compound	symmetry	system	theory	remark	result
CdZn₅S₃Se₃	R3, #146	Va_{Zn}[0] (site 2 of 3), simulation box of 24 atoms	r2SCAN	doubtful	net spin moment of the cell 0.296 μB; largest spin moment on one atom 0.067 μB
InAlB₂P₄	Pmm2, #25	Zn_{In}, 1 of 4 replaced	HSE06	-	computed gap between filled and empty levels 0.000 eV
HfSn3S2Se6	P2/m	P substituting for S, 1 in 4	r2SCAN+D3(BJ)	-	substitution energy 2.22 eV
Ni₃Sn	I4/mmm, #139	(100) surface, 3.8 Å thick	r2SCAN+rVV10	-	surface energy 2.03 J/m2
BaCrSeO₆	C2, #5	-	PBEsol+DMFT	-	largest lasting moment of a d shell in the paramagnet 1.989 μB; largest instantaneous moment of a d shell 2.348 μB
Pd₄AuIn₃	P4/mmm, #123	Au_{In}[0] (site 2 of 3), simulation box of 32 atoms	HSE06	-	density of states within about 0.4 eV of the Fermi level 0.293 states/eV per atom
Ba2SrWO6	C2/m	(010) surface, 12.0 Å film	PBEsol	-	electron affinity 2.08 eV
Hf₄AuGeN₂	P-6m2, #187	(11-20) surface, 6.4 Å thick	r2SCAN	doubtful	density of states within about 0.2 eV of the Fermi level 0.492 states/eV per atom
La₆IrTe₂	P31m, #157	Laᵢ[0], simulation box of 27 atoms	MVS	-	density of states within about 0.4 eV of the Fermi level 0.918 states/eV per atom
LaY₂O₄I	P4/mmm, #123	-	r2SCAN	-	volume 19.2 Å³/atom
Fe₇Si	I4/mmm, #139	-	PBEsol	-	energy of formation -0.18 eV/atom
Cr₃Ru	P4/mmm, #123	-	SevenNet-l3i5 (machine-learned potential)	doubtful: it relaxed to a cell whose proportions differ from the given one's by over 8%; without LO-TO splitting	top optical phonon 298 cm-1